When rhodium substituting for a single nickel atom 0.7 Å beneath the nickel-terminated (100) surface of delta-Ni2Si (crystal axes b, a, c in order of increasing length) is calculated with RPBE on rescaled rev-vdW-DF2 geometries (remark: the same calculation in rev-vdW-DF2 missed its lab check on pure metals), the ΔE_seg (this site minus the equivalent site at 3.8 Å depth) is 0.00 eV.